First-principles data

Crystal  Symmetry  System  Theory  Remark  top zone-centre optical mode [cm⁻¹]
Rb4GaVF12  P-3m1, No. 164  +1.5% uniaxial strain along [0001]  PBEsol  without LO-TO splitting  688
Si2GeSn  P-4m2, No. 115  -1.2% biaxial strain in the (001) plane  GFN1-xTB (tight binding)  without LO-TO splitting  357